DFT results

| crystal | symmetry | functional | formation enthalpy [eV per atom] |
|---|---|---|---|
| monoclinic ordered Sn<sub>0.875</sub>Si<sub>0.125</sub> | Cm | PBEsol | 0.1 |
| trigonal S<sub>2</sub>Se<sub>2</sub>SnW | P3m1 | rev-vdW-DF2 | -0.3 |